DFT results

## α-cristobalite SiO₂(101) surface with 4.9 single silanol groups/nm², reaction O-SiH2(NEt2)* + H2 → O-SiH3* + HNEt2 (co-reactant's ligand exchange; following O-H* + SiH2(NEt2)2 → O-SiH2(NEt2)* + HNEt2; the grafted Si is bonded to one O of the surface), 1.63 nm² supercell
transition-state theory on r2SCAN+rVV10 results
remark: this method missed its lab check on barriers; a lower path may exist
log10(r/s⁻¹) per free site from the gas at 1 Torr and 100 °C: -21.2
log10(r/s⁻¹) per free site from the gas at 1 Torr and 200 °C: -15.9
log10(r/s⁻¹) per free site from the gas at 1 Torr and 300 °C: -12.5
log10(r/s⁻¹) per free site from the gas at 1 Torr and 400 °C: -10.1

## (111) surface of germanium with one H atop every top-layer Ge atom, etch step (*Ge)3GeBr + HCl(g) → (*Ge)2GeBrCl + *GeH (HCl breaking the Ge-Ge back bond), 1.25 nm² surface cell
transition-state theory on rev-vdW-DF2//r2SCAN+rVV10 results
remark: r2SCAN+rVV10 missed its lab check on barriers
log10(rate/s⁻¹) per free site, from the gas at 1 Torr and 25 °C: -25.7
log10(rate/s⁻¹) per free site, from the gas at 1 Torr and 250 °C: -13.4
log10(rate/s⁻¹) per free site, from the gas at 1 Torr and 600 °C: -6.8
lg(k/s⁻¹) at 25 °C, reactant already adsorbed: -19.7
lg(k/s⁻¹) at 250 °C, reactant already adsorbed: -6.2

## bromine-passivated Si(100)-2×1 surface with one bromine atom on each dimer atom, etch step (*Si)2(*SiBr)SiBr + MeOH(g) → (*Si)2(*SiBr)Si(OCH3) + HBr(g) (MeOH replacing Br), 1.18 nm² surface cell
transition-state theory on r2SCAN+rVV10 results
remark: this method missed its lab check on barriers
log10(r/s⁻¹) for barrier crossing per vacant site from the gas at 1 Torr and 25 °C: -11.3
log10(r/s⁻¹) for barrier crossing per vacant site from the gas at 1 Torr and 250 °C: -6.2
log10(r/s⁻¹) for barrier crossing per vacant site from the gas at 1 Torr and 600 °C: -3.4
log10 of the rate constant in s⁻¹ for passage from the adsorbed state through the TS at 25 °C: -5.3
log10 of the rate constant in s⁻¹ for passage from the adsorbed state through the TS at 250 °C: 1.1
log10 of the rate constant in s⁻¹ for passage from the adsorbed state through the TS at 600 °C: 4.5